PBEsol predicts that the band of the scissor of BH2 bonded to Ge and Si (one mode per cell) at the reacting site after the step BH3(g) → BH2* + H* (at the two atoms of one dimer (bare Si and bare Ge)) on otherwise hydrogen-saturated 2×1 silicon (001) surface (2.4 nm² surface cell) (remark: not checked against measurements; the product may have lower forms; rough, from few k-points) has an infrared intensity (per cell, summed over both in-plane directions) of 34 km/mol.

PBEsol gives the band of the Si-O stretch of OH bonded to Si (mixed with the motion of the slab's own bonds; the higher in wavenumber of 2 such; one mode per cell) at the reacting site before the step O-H* + SiHCl3 → O-SiHCl2* + HCl on amorphous SiO2 with 4.1 OH per nm² (1.5 nm² cell) (remark: not checked against measurements; one small patch, and a learned potential made the glass; rough, from few k-points) an infrared intensity (per cell, summed over both in-plane directions) of 29 km/mol.